Calculated properties

## Si in Fd-3m, in shear on (001) along [100], other stresses relaxed
PBEsol results
true shear stress (at 1.4% shear strain): 1.03 GPa
true shear stress (at 3.5% shear strain): 2.58 GPa
true shear stress (at 7% shear strain): 4.99 GPa
true shear stress (at 10.5% shear strain): 6.97 GPa
true shear stress (at 14% shear strain): 8.65 GPa
true shear stress (at 17.5% shear strain): 10.0 GPa